When Y<sub>2</sub>Al<sub>3</sub>C<sub>3</sub>N [P-6m2] is calculated with r²SCAN, the ΔE<sub>f</sub> is -0.69 eV/atom.

We ran r²SCAN on Cs<sub>2</sub>Pd<sub>2</sub>Pt [P-3m1] and found that its ΔE<sub>f</sub> is -0.13 eV/atom.

When ThCr2Si2-type PrNi<sub>2</sub>As<sub>2</sub> [I4/mmm] is calculated with r²SCAN, the ΔE<sub>f</sub> is -0.87 eV/atom.

When Th<sub>2</sub>O<sub>2</sub>TeS [P4mm] (nonmagnetic calculation) is calculated with r²SCAN, the ΔE<sub>f</sub> is -3.09 eV/atom.

When NbSiSb [I4/mmm] is calculated with r²SCAN, the ΔE<sub>f</sub> is -0.27 eV/atom.

We ran r²SCAN on Y<sub>5</sub>Cl [P-3m1] and found that its ΔE<sub>f</sub> is -0.53 eV/atom.

When RhPdSb<sub>2</sub> [P2<sub>1</sub>/m] is calculated with BEEF-vdW, the ΔE<sub>f</sub> is -0.39 eV/atom.

We ran r²SCAN on Ra<sub>2</sub>BaTiO<sub>5</sub> [Fmmm] and found that its ΔE<sub>f</sub> is -3.10 eV/atom.